Simulation summary

Mo2RuAl5 [#123], neutral antisite Al on the Mo sublattice (next to 12 Al), 32-atom supercell, referenced to the pure elements
functional: TPSS
remark: doubtful: it includes the strain energy of another functional's geometry
formation energy E_f: 0.87 eV

PdCu4Sb [#216], neutral Cu vacancy, 24-atom supercell, referenced to the pure elements
functional: HSE06
remark: doubtful: it includes the strain energy of another functional's geometry
formation energy E_f: 0.47 eV

Y2Ni4Ga3Si [#115], neutral Ga vacancy (5-fold site), 30-atom supercell, referenced to the pure elements
functional: HSE06
remark: doubtful: it includes the strain energy of another functional's geometry
formation energy E_f: 2.58 eV

Ag2CrGaF8 [#65], neutral F vacancy (next to 1 Ga), 24-atom supercell, referenced to the pure elements
functional: r²SCAN+rVV10
formation energy E_f: 5.14 eV

Ge7Si5C2 [#160], neutral Ge vacancy (site 7 of 7), 42-atom supercell, referenced to the pure elements
functional: LDA
remark: doubtful: it includes the strain energy of another functional's geometry
formation energy E_f: 2.90 eV

MgCu2SnTe4 [P-42m], neutral Cu vacancy, 32-atom cell, from the pure elements
functional: BEEF-vdW
remark: doubtful: it includes the strain energy of another functional's geometry
formation energy E_f: 0.39 eV

In5Sn2Bi4 [#10], neutral antisite Bi on the In sublattice (site 2 of 3), 33-atom supercell, referenced to the pure elements
functional: HSE06
remark: doubtful: it includes the strain energy of another functional's geometry
formation energy E_f: 0.24 eV

Cs2IrPdO6 [#164], neutral H in an interstitial position, 30-atom supercell, referenced to the pure elements
functional: rSCAN
remark: not the ground state; doubtful: it includes the strain energy of another functional's geometry
formation energy E_f: -1.00 eV

RbNa4I5 [#12], neutral I vacancy (next to 4 Na and 2 Rb), 30-atom supercell, referenced to the pure elements
functional: r²SCAN+rVV10
remark: doubtful: it includes the strain energy of another functional's geometry
formation energy E_f: 4.17 eV

YScInN3 [#129], neutral N vacancy (next to 1 In and 5 Y), 48-atom supercell, referenced to the pure elements
functional: HSE06
remark: doubtful: it includes the strain energy of another functional's geometry
formation energy E_f: 3.33 eV

Cr2Ti3NbN6 [#156], neutral Ti vacancy (site 3 of 3), 48-atom supercell, referenced to the pure elements
functional: PBEsol
formation energy E_f: 3.52 eV

YCu2Sb2S2O4 [I4/mmm], neutral Sb-on-Cu antisite, 44-atom cell, from the pure elements
functional: LDA
remark: doubtful: it includes the strain energy of another functional's geometry
formation energy E_f: 1.10 eV

K3BiO4 [#2], neutral K vacancy (site 1 of 3), 32-atom supercell, referenced to the pure elements
functional: HSE06
formation energy E_f: 3.89 eV

LiLa3Ti4O12 [Cm], neutral La vacancy (11-fold site), 40-atom cell, from the pure elements
functional: r²SCAN+rVV10
formation energy E_f: 4.47 eV

caesium zirconium chloride (Cs2ZrCl6) [#225], neutral interstitial Zr, 36-atom supercell, referenced to the pure elements
functional: MACE-MPA-0 (machine-learned potential)
formation energy E_f: 2.60 eV

CsKZn2As2 [#164], neutral Cu in an interstitial position, 24-atom supercell, referenced to the pure elements
functional: PBEsol
remark: doubtful
formation energy E_f: 1.65 eV

TiMoCN [#186], neutral antisite Mo on the Ti sublattice, 32-atom supercell, referenced to the pure elements
functional: HSE06
remark: doubtful: it includes the strain energy of another functional's geometry
formation energy E_f: 1.24 eV

In2Ga2PSb3 [#8], neutral In vacancy (site 3 of 4), 48-atom supercell, referenced to the pure elements
functional: HSE06
remark: doubtful: it includes the strain energy of another functional's geometry
formation energy E_f: 2.15 eV

MgHf2C [#194], neutral Mg vacancy, 32-atom supercell, referenced to the pure elements
functional: HSE06
remark: doubtful: it includes the strain energy of another functional's geometry
formation energy E_f: 1.99 eV

Te2Se [#160], neutral Se vacancy, Te-rich case, periodic cell with 48 atoms
functional: TM
remark: doubtful: it includes the strain energy of another functional's geometry
formation energy E_f: 0.90 eV

Pt2Ni2GeSi [P4mm], neutral Ni-on-Si antisite, 24-atom cell, from the pure elements
functional: r2SCAN
formation energy E_f: 2.45 eV

YScN2 [#10], neutral N vacancy (site 2 of 4), 24-atom supercell, referenced to the pure elements
functional: SCAN+rVV10
remark: doubtful: it includes the strain energy of another functional's geometry
formation energy E_f: 3.96 eV

Ba3Ti2PbO9 [Amm2], neutral Ti vacancy, 30-atom cell, from the pure elements
functional: r2SCAN
formation energy E_f: 15.66 eV

ZrSn3S5Se3 [#156], neutral S vacancy (site 1 of 5), 36-atom supercell, referenced to the pure elements
functional: rVV10
formation energy E_f: 1.21 eV